Calculated properties

A full inhibitor layer of pentanenitrile (bound by BuCN → C5H8N* + ½ H2) on bare W(110) (1.48 nm² cell, 2.7 molecules per nm²) was studied in r²SCAN+rVV10, where its mean length of the C-W bonds to the surface equals 2.33 Å, its mean length of the N-W bonds to the surface equals 2.12 Å, its mean Bader charge of a molecule's largest adsorbed fragment equals -1.95 e and its change in the cell's dipole moment from the uninhibited surface (positive if its positive end points outward) equals 1.28 e Å.